Task: estimate the r2SCAN meta-GGA result for Pd5Ge (space group C2/m).
Answer: bulk modulus K 170 GPa

Q: What does an independent-particle absorption spectrum (r2SCAN, shifted to HSE06's gap) give for orthorhombic AlCuSSe (space group I2$_{1}$2$_{1}$2$_{1}$, no. 24)?
A: The calculated blueshift of the optical absorption onset from the electronic band gap is 0.17 eV, the birefringence at a wavelength of 589 nm is 0.005 and the refractive index n (λ = 589 nm) is 2.59.

Task: estimate the r2SCAN meta-GGA result for a monoclinic intermetallic Fe$_{2}$Ni$_{3}$(20$\bar{1}$) slab (space group C2/m, no. 12).
Answer: WF 4.0 eV

Task: estimate the r2SCAN+rVV10 result for Ca3MgSe4 (space group P4/mmm).
Answer: E$_{f}$ -2.1 eV atom⁻¹

Task: estimate the HSE06 hybrid DFT result for tetragonal silver magnesium gallium telluride (AgMg$_{2}$GaTe$_{4}$) (space group I$\bar{4}$2m, no. 121).
Answer: calculated E$_{g}$ (direct) 2.18 eV and calculated E$_{g}$ (with SOC) 1.94 eV

Q: What does r2SCAN meta-GGA give for a tetragonal Be$_{2}$P$_{4}$PbSi(110) slab (space group I$\bar{4}$, no. 82)?
A: The surface energy σ is 0.9 J m⁻².

Q: What does strained cells' levels (r2SCAN, without spin-orbit coupling) give for tetragonal magnesium gallium tin nitride (MgGa$_{2}$SnN$_{4}$) (space group I$\bar{4}$2m, no. 121)?
A: The deformation potential constant E$_{1}$ for electrons is 4.0 eV.

Q: What does r2SCAN meta-GGA give for rhombohedral lutetium gallium oxide (Lu$_{3}$GaO$_{6}$) (space group R$\bar{3}$, no. 148)?
A: The calculated energy band gap is 4.4 eV.

Task: estimate the linear response in r2SCAN result for orthorhombic intermetallic Sm$_{3}$Rh$_{3}$Al (space group Cmcm, no. 63).
Answer: electron-phonon coupling constant λ 0.40

When GaP (F-43m) is measured, the thermal conductivity is 0.8 W/(cm K) and the thermal conductivity is 110 W/(m K) (300 K).
Task: estimate the HSE06 hybrid DFT result for GaP (gallium monophosphide).
Answer: lattice thermal conductivity κ$_{a}$ at 300 K (Boltzmann transport, HSE06 hybrid functional) 106.38 W m⁻¹ K⁻¹, κ$_{L}$ along b at 300 K (BTE, HSE06) 106.38 W m⁻¹ K⁻¹, κ$_{L}$,c (300 K, BTE, HSE06) 106.38 W m⁻¹ K⁻¹, phonon MFP at 50% of cumulative κ$_{L}$ at 300 K from the HSE06 Boltzmann transport equation 798.1 nm, isotopically pure mean κ$_{L}$ at 300 K (HSE06, BTE) 118.26 W m⁻¹ K⁻¹ and four-phonon scattering rate normalized to the total rate for heat-carrying phonons at 300 K (BTE at the HSE06 level) 15.4 %

Q: What does r2SCAN meta-GGA give for a (116) slab of tetragonal thorium iron germanide (ThFe$_{2}$Ge$_{2}$) (space group I4/mmm, no. 139)?
A: The WF is 3.8 eV.

Task: estimate the r2SCAN meta-GGA result for 1:2 ordered perovskite barium magnesium tantalum oxide.
Answer: E$_{f}$ -3.3 eV atom⁻¹

Q: What does r2SCAN meta-GGA give for triclinic lutetium hafnium oxide (Lu$_{4}$Hf$_{3}$O$_{12}$) (space group P$\bar{1}$, no. 2)?
A: The E$_{f}$ is -3.9 eV atom⁻¹.

Q: What does HSE06+D3 give for cubic scandium aluminum oxide (Sc$_{3}$Al$_{5}$O$_{12}$) (space group Ia$\bar{3}$d, no. 230) (remark: without LO-TO splitting)?
A: The ω$_{max}$(Γ) is 951 1/cm.

Q: What does r2SCAN+U give for Zn3MnS4 (space group I-42m)?
A: The magnetic moment per atom is 0.0 μB per atom.

Q: What does r2SCAN meta-GGA give for a (10$\bar{1}$1) slab of hexagonal gallium hafnium nitride (GaHf$_{3}$N$_{2}$) (space group P6$_{3}$/mmc, no. 194)?
A: The surface energy σ is 1.9 J m⁻².

Task: estimate the r2SCAN meta-GGA result for Li2ZnSnS4 (space group Pc).
Answer: E$_{f}$ -1.1 eV atom⁻¹

Task: estimate the r2SCAN meta-GGA result for a CaCu5-type Cu$_{5}$Y(11$\bar{2}$1) slab (space group P6/mmm, no. 191).
Answer: surface energy σ 1.5 J m⁻²

Q: What does r2SCAN+U give for monoclinic MgMo$_{2}$O$_{7}$ (magnesium dimolybdate) (space group P2/c, no. 13)?
A: The E$_{f}$ is -2.2 eV atom⁻¹.

Q: What does r2SCAN meta-GGA give for YZrGa3 (space group Immm)?
A: The E$_{f}$ is -0.7 eV atom⁻¹.

Q: What does r2SCAN meta-GGA give for trigonal scandium uranium oxide (Sc$_{2}$UO$_{6}$) (space group P$\bar{3}$1m, no. 162)?
A: The volume per atom is 12 Å3/atom.

When ZrO2 (P42/nmc) is measured, the thermal conductivity is 2.5 W/(m K) (tetragonal, ceramic, 293 K, Y2O3-stabilised (Y-TZP)).
Task: estimate the r2SCAN meta-GGA result for tetragonal ZrO$_{2}$ (zirconium(IV) oxide) (space group P4$_{2}$/nmc, no. 137) (temperature: 300).
Answer: lattice thermal conductivity along the most conductive direction at 300 K (r2SCAN) 6.03 W m⁻¹ K⁻¹, average lattice thermal conductivity κ$_{L}$ at 300 K without isotope scattering (Boltzmann transport equation, r2SCAN) 5.46 W m⁻¹ K⁻¹, four-phonon (4ph) share of scattering among the phonons responsible for heat transport at 300 K from the Peierls–Boltzmann equation in r2SCAN 11.8 %, phonon mean free path at 50% cumulative lattice thermal conductivity at 300 K (BTE, r2SCAN) 2.9 nm, phononic thermal conductivity κ$_{ph}$ parallel to the crystallographic a axis at 300 K from the BTE at the r2SCAN level 6.03 W m⁻¹ K⁻¹ and κ$_{L}$ along b at 300 K (r2SCAN, phonon BTE) 6.03 W m⁻¹ K⁻¹

Task: estimate the HSE06+D3, of the electrons alone, at long wavelengths result for La3Ga5O12 (space group Ia-3d).
Answer: birefringence Δn 0.000 and optical refractive index 1.943

Task: estimate the HSE06 with spin-orbit coupling where it matters, at 300 K result for orthorhombic calcium cadmium oxide (Ca$_{3}$CdO$_{4}$) (space group Cmmm, no. 65).
Answer: m*$_{DOS}$,h (HSE06) 5.15 m₀

Q: What does optB86b-vdW give for Y8C3N (space group R-3m)?
A: The volume per atom is 22 Å3/atom.

Task: estimate the r2SCAN+rVV10 result for orthorhombic mercury cadmium sulfide (HgCd$_{2}$S$_{3}$) (space group Cmc2$_{1}$, no. 36) (temperature: 300).
Answer: κ$_{L}$ along the highest-κ direction at 300 K (r2SCAN, BTE) 1.44 W m⁻¹ K⁻¹, average lattice thermal conductivity κ$_{L}$ at 300 K without isotope scattering (Boltzmann transport equation, r2SCAN) 1.25 W m⁻¹ K⁻¹, four-phonon (4ph) share of scattering among the phonons responsible for heat transport at 300 K from the Peierls–Boltzmann equation in r2SCAN 32.0 %, phonon mean free path at 50% cumulative lattice thermal conductivity at 300 K (BTE, r2SCAN) 9.9 nm, phononic thermal conductivity κ$_{ph}$ parallel to the crystallographic a axis at 300 K from the BTE at the r2SCAN level 1.14 W m⁻¹ K⁻¹ and κ$_{L}$ along b at 300 K (r2SCAN, phonon BTE) 1.15 W m⁻¹ K⁻¹

Q: What does HSE06 with spin-orbit coupling where it matters, at 300 K give for AgAl3As2Te2 (space group P-4m2)?
A: The m*$_{DOS}$,h (HSE06) is 1.15 m₀.

Task: estimate the r2SCAN+U result for Ba3Mo2O7 (space group I4/mmm).
Answer: crystal density 6.60 g/cc and E$_{hull}$ (compound itself excluded from the hull) 20 meV per atom

Task: estimate the r2SCAN meta-GGA result for Sr4Ru3O12 (space group Pmn21).
Answer: crystal density 5.79 g/cc, E$_{hull}$ (compound itself excluded from the hull) 12 meV per atom, atomisation energy per atom 5.22 eV atom⁻¹ and density of states at the Fermi level 0.28 per eV per atom

Q: What does r2SCAN+rVV10 give for triclinic lithium zinc gallium sulfide (LiZn$_{3}$GaS$_{5}$) (space group P1, no. 1)?
A: The E$_{f}$ is -1.1 eV atom⁻¹.

Task: estimate the r2SCAN meta-GGA result for orthorhombic intermetallic BaAg$_{3}$Al$_{5}$ (space group Cmcm, no. 63).
Answer: clean-limit coherence length (r2SCAN) 861 nm, defect-free London length λ$_{L}$ with the r2SCAN functional 60 nm, twice the first moment of the Eliashberg function α²F(ω) in r2SCAN 162 meV² and logarithmic moment ω$_{log}$ of the Eliashberg spectral function at the r2SCAN level 12.8 meV

Task: estimate the r2SCAN meta-GGA result for monoclinic zinc vanadium oxide (Zn$_{4}$V$_{2}$O$_{9}$) (space group P2$_{1}$, no. 4).
Answer: crystal density 4.67 g/cc, E$_{hull}$ (compound itself excluded from the hull) 8 meV per atom and atomisation energy per atom 4.79 eV atom⁻¹